Relaxed structures from a DFT study of PdSi (Pnma); MnP-type structure, axes b < a < c, in shear on (001) along [010]

They can include metastable forms, forms that only their symmetry keeps from distorting, and reference structures, such as a clean host or a free molecule. Many lattices were held, and may come from another functional.

The crystal (PdSi), relaxed in r2SCAN with its shear strain held at 1.4% and its other strains free:
{"group": "P2_1/c", "cell": {"a": 3.454, "b": 5.58, "c": 6.994, "beta": 118.79}, "sites": [["Pd", "4e", 0.06, 0.5028, 0.8088], ["Si", "4e", 0.3259, 0.176, 0.0724]]}

The crystal (PdSi), relaxed in r2SCAN with its shear strain held at 3.5% and its other strains free:
{"group": "P2_1/c", "cell": {"a": 3.453, "b": 5.578, "c": 6.938, "beta": 117.83}, "sites": [["Pd", "4e", 0.0617, 0.5027, 0.8087], ["Si", "4e", 0.331, 0.1762, 0.0722]]}

The crystal (PdSi), relaxed in r2SCAN with its shear strain held at 7% and its other strains free:
{"group": "P2_1/c", "cell": {"a": 3.447, "b": 5.568, "c": 6.866, "beta": 116.08}, "sites": [["Pd", "4e", 0.0631, 0.5027, 0.8082], ["Si", "4e", 0.3382, 0.1771, 0.0712]]}

The crystal (PdSi), relaxed in r2SCAN with its shear strain held at 10.5% and its other strains free:
{"group": "P2_1/c", "cell": {"a": 3.419, "b": 5.547, "c": 6.844, "beta": 113.92}, "sites": [["Pd", "4e", 0.442, 0.0028, 0.1936], ["Si", "4e", 0.1583, 0.6794, 0.9315]]}

The crystal (PdSi), relaxed in r2SCAN with its shear strain held at 14% and its other strains free:
{"group": "P2_1/c", "cell": {"a": 3.366, "b": 5.526, "c": 6.87, "beta": 111.41}, "sites": [["Pd", "4e", 0.4589, 0.0021, 0.1982], ["Si", "4e", 0.1583, 0.6835, 0.9361]]}

The crystal (PdSi), relaxed in r2SCAN with its shear strain held at 12.25% and its other strains free:
{"group": "P2_1/c", "cell": {"a": 3.373, "b": 5.547, "c": 6.87, "beta": 112.44}, "sites": [["Pd", "4e", 0.0476, 0.5022, 0.8036], ["Si", "4e", 0.3407, 0.1818, 0.0654]]}

The crystal (PdSi), relaxed in r2SCAN with its shear strain held at 11.37% and its other strains free:
{"group": "P2_1/c", "cell": {"a": 3.392, "b": 5.55, "c": 6.858, "beta": 113.14}, "sites": [["Pd", "4e", 0.0524, 0.5024, 0.8049], ["Si", "4e", 0.3409, 0.1807, 0.0668]]}

The crystal (PdSi), relaxed in r2SCAN with its shear strain held at 17.5% and its other strains free:
{"group": "P2_1/c", "cell": {"a": 3.332, "b": 5.503, "c": 6.878, "beta": 109.18}, "sites": [["Pd", "4e", 0.0285, 0.501, 0.7986], ["Si", "4e", 0.345, 0.1872, 0.0604]]}

The crystal (PdSi), relaxed in r2SCAN with its shear strain held at 21% and its other strains free:
{"group": "P2_1/c", "cell": {"a": 3.311, "b": 5.465, "c": 6.885, "beta": 107.09}, "sites": [["Pd", "4e", 0.0259, 0.5002, 0.7979], ["Si", "4e", 0.3527, 0.1903, 0.0578]]}

The crystal (PdSi), relaxed in r2SCAN with its shear strain held at 24.5% and its other strains free:
{"group": "P2_1/c", "cell": {"a": 3.31, "b": 5.412, "c": 6.892, "beta": 105.21}, "sites": [["Pd", "4e", 0.0354, 0.5, 0.8001], ["Si", "4e", 0.3646, 0.1929, 0.0567]]}

The crystal (PdSi), relaxed in r2SCAN with its shear strain held at 28% and its other strains free:
{"group": "P2_1/c", "cell": {"a": 3.307, "b": 5.36, "c": 6.93, "beta": 103.27}, "sites": [["Pd", "4e", 0.4539, 0.0015, 0.1971], ["Si", "4e", 0.1237, 0.1952, 0.4439]]}

The crystal (PdSi), relaxed in r2SCAN with its shear strain held at 31.5% and its other strains free:
{"group": "P2_1/c", "cell": {"a": 3.229, "b": 5.307, "c": 7.106, "beta": 100.53}, "sites": [["Pd", "4e", 0.0553, 0.51, 0.3085], ["Si", "4e", 0.3928, 0.6971, 0.0572]]}

The crystal (PdSi), relaxed in r2SCAN with its shear strain held at 29.75% and its other strains free:
{"group": "P2_1/c", "cell": {"a": 3.292, "b": 5.333, "c": 6.975, "beta": 102.16}, "sites": [["Pd", "4e", 0.4494, 0.0039, 0.1953], ["Si", "4e", 0.1168, 0.1965, 0.4436]]}

The crystal (PdSi), relaxed in r2SCAN with its shear strain held at 26.65% and its other strains free:
{"group": "P2_1/c", "cell": {"a": 3.308, "b": 5.378, "c": 6.914, "beta": 104.02}, "sites": [["Pd", "4e", 0.0426, 0.001, 0.3019], ["Si", "4e", 0.3721, 0.1943, 0.0564]]}

The crystal (PdSi), relaxed in PBEsol with its shear strain held at 1.4% and its other strains free:
{"group": "P2_1/c", "cell": {"a": 3.442, "b": 5.557, "c": 6.949, "beta": 118.89}, "sites": [["Pd", "4e", 0.4386, 0.0051, 0.6898], ["Si", "4e", 0.1725, 0.6767, 0.4259]]}

The crystal (PdSi), relaxed in PBEsol with its shear strain held at 3.5% and its other strains free:
{"group": "P2_1/c", "cell": {"a": 3.441, "b": 5.555, "c": 6.894, "beta": 117.92}, "sites": [["Pd", "4e", 0.4372, 0.0051, 0.6899], ["Si", "4e", 0.1677, 0.6769, 0.4262]]}

The crystal (PdSi), relaxed in PBEsol with its shear strain held at 7% and its other strains free:
{"group": "P2_1/c", "cell": {"a": 3.43, "b": 5.549, "c": 6.823, "beta": 116.12}, "sites": [["Pd", "4e", 0.064, 0.5051, 0.3096], ["Si", "4e", 0.339, 0.1778, 0.5724]]}

The crystal (PdSi), relaxed in PBEsol with its shear strain held at 10.5% and its other strains free:
{"group": "P2_1/c", "cell": {"a": 3.392, "b": 5.532, "c": 6.808, "beta": 113.85}, "sites": [["Pd", "4e", 0.4414, 0.0048, 0.1925], ["Si", "4e", 0.1577, 0.6801, 0.931]]}

The crystal (PdSi), relaxed in PBEsol with its shear strain held at 14% and its other strains free:
{"group": "P2_1/c", "cell": {"a": 3.329, "b": 5.516, "c": 6.839, "beta": 111.24}, "sites": [["Pd", "4e", 0.0426, 0.5037, 0.303], ["Si", "4e", 0.3433, 0.1844, 0.5638]]}

The crystal (PdSi), relaxed in PBEsol with its shear strain held at 17.5% and its other strains free:
{"group": "P2_1/c", "cell": {"a": 3.283, "b": 5.498, "c": 6.856, "beta": 108.88}, "sites": [["Pd", "4e", 0.4705, 0.002, 0.2006], ["Si", "4e", 0.1527, 0.6886, 0.9404]]}

The crystal (PdSi), relaxed in PBEsol with its shear strain held at 21% and its other strains free:
{"group": "P2_1/c", "cell": {"a": 3.263, "b": 5.465, "c": 6.855, "beta": 106.84}, "sites": [["Pd", "4e", 0.4764, 0.0005, 0.2021], ["Si", "4e", 0.1449, 0.6923, 0.9432]]}

The crystal (PdSi), relaxed in PBEsol with its shear strain held at 12.25% and its other strains free:
{"group": "P2_1/c", "cell": {"a": 3.344, "b": 5.535, "c": 6.833, "beta": 112.35}, "sites": [["Pd", "4e", 0.4503, 0.0039, 0.195], ["Si", "4e", 0.1578, 0.6826, 0.9342]]}

The crystal (PdSi), relaxed in PBEsol with its shear strain held at 19.25% and its other strains free:
{"group": "P2_1/c", "cell": {"a": 3.27, "b": 5.482, "c": 6.859, "beta": 107.82}, "sites": [["Pd", "4e", 0.4743, 0.0012, 0.2016], ["Si", "4e", 0.1491, 0.6906, 0.9419]]}

The crystal (PdSi), relaxed in PBEsol with its shear strain held at 24.5% and its other strains free:
{"group": "P2_1/c", "cell": {"a": 3.253, "b": 5.424, "c": 6.856, "beta": 104.9}, "sites": [["Pd", "4e", 0.473, 0.5003, 0.7014], ["Si", "4e", 0.1348, 0.6951, 0.9451]]}

The crystal (PdSi), relaxed in PBEsol with its shear strain held at 28% and its other strains free:
{"group": "P2_1/c", "cell": {"a": 3.22, "b": 5.39, "c": 6.896, "beta": 102.7}, "sites": [["Pd", "4e", 0.0317, 0.5028, 0.8003], ["Si", "4e", 0.3764, 0.6977, 0.5526]]}

The crystal (PdSi), relaxed in PBEsol with its shear strain held at 31.5% and its other strains free:
{"group": "P2_1/c", "cell": {"a": 3.123, "b": 5.344, "c": 7.079, "beta": 99.81}, "sites": [["Pd", "4e", 0.0389, 0.5124, 0.8057], ["Si", "4e", 0.394, 0.6995, 0.5521]]}

The crystal (PdSi), relaxed in PBEsol with its shear strain held at 26.25% and its other strains free:
{"group": "P2_1/c", "cell": {"a": 3.239, "b": 5.408, "c": 6.871, "beta": 103.82}, "sites": [["Pd", "4e", 0.0293, 0.0015, 0.2994], ["Si", "4e", 0.3704, 0.1963, 0.0539]]}

The crystal (PdSi), relaxed in RPBE with its shear strain held at 1.4% and its other strains free:
{"group": "P2_1/c", "cell": {"a": 3.466, "b": 5.667, "c": 7.093, "beta": 118.45}, "sites": [["Pd", "4e", 0.0599, 0.5033, 0.8087], ["Si", "4e", 0.3246, 0.1763, 0.0711]]}

The crystal (PdSi), relaxed in RPBE with its shear strain held at 3.5% and its other strains free:
{"group": "P2_1/c", "cell": {"a": 3.465, "b": 5.664, "c": 7.039, "beta": 117.47}, "sites": [["Pd", "4e", 0.0615, 0.5033, 0.8085], ["Si", "4e", 0.3296, 0.1765, 0.0708]]}

The crystal (PdSi), relaxed in RPBE with its shear strain held at 7% and its other strains free:
{"group": "P2_1/c", "cell": {"a": 3.45, "b": 5.656, "c": 6.975, "beta": 115.6}, "sites": [["Pd", "4e", 0.0619, 0.5033, 0.3079], ["Si", "4e", 0.3361, 0.1776, 0.5693]]}

The crystal (PdSi), relaxed in RPBE with its shear strain held at 10.5% and its other strains free:
{"group": "P2_1/c", "cell": {"a": 3.391, "b": 5.651, "c": 6.972, "beta": 113.11}, "sites": [["Pd", "4e", 0.445, 0.003, 0.1942], ["Si", "4e", 0.1618, 0.6799, 0.9349]]}

The crystal (PdSi), relaxed in RPBE with its shear strain held at 14% and its other strains free:
{"group": "P2_1/c", "cell": {"a": 3.367, "b": 5.614, "c": 6.978, "beta": 110.94}, "sites": [["Pd", "4e", 0.0435, 0.5025, 0.8026], ["Si", "4e", 0.341, 0.1832, 0.0619]]}

The crystal (PdSi), relaxed in RPBE with its shear strain held at 17.5% and its other strains free:
{"group": "P2_1/c", "cell": {"a": 3.334, "b": 5.586, "c": 6.987, "beta": 108.72}, "sites": [["Pd", "4e", 0.0342, 0.5013, 0.8002], ["Si", "4e", 0.345, 0.1864, 0.0585]]}

The crystal (PdSi), relaxed in RPBE with its shear strain held at 21% and its other strains free:
{"group": "P2_1/c", "cell": {"a": 3.312, "b": 5.542, "c": 7.0, "beta": 106.62}, "sites": [["Pd", "4e", 0.4677, 0.0004, 0.2003], ["Si", "4e", 0.1467, 0.6895, 0.944]]}

The crystal (PdSi), relaxed in RPBE with its shear strain held at 24.5% and its other strains free:
{"group": "P2_1/c", "cell": {"a": 3.307, "b": 5.492, "c": 7.017, "beta": 104.69}, "sites": [["Pd", "4e", 0.0387, 0.0004, 0.3014], ["Si", "4e", 0.3643, 0.192, 0.0547]]}

The crystal (PdSi), relaxed in RPBE with its shear strain held at 28% and its other strains free:
{"group": "P2_1/c", "cell": {"a": 3.284, "b": 5.445, "c": 7.076, "beta": 102.55}, "sites": [["Pd", "4e", 0.0475, 0.5024, 0.3041], ["Si", "4e", 0.3754, 0.6942, 0.0534]]}

The crystal (PdSi), relaxed in RPBE with its shear strain held at 31.5% and its other strains free:
{"group": "P2_1/c", "cell": {"a": 2.926, "b": 5.164, "c": 8.204, "beta": 96.74}, "sites": [["Pd", "4e", 0.4507, 0.0454, 0.1673], ["Si", "4e", 0.0557, 0.1715, 0.4106]]}

The crystal (PdSi), relaxed in RPBE with its shear strain held at 25.76% and its other strains free:
{"group": "P2_1/c", "cell": {"a": 3.302, "b": 5.474, "c": 7.031, "beta": 103.96}, "sites": [["Pd", "4e", 0.4579, 0.5009, 0.1977], ["Si", "4e", 0.1319, 0.6927, 0.4456]]}
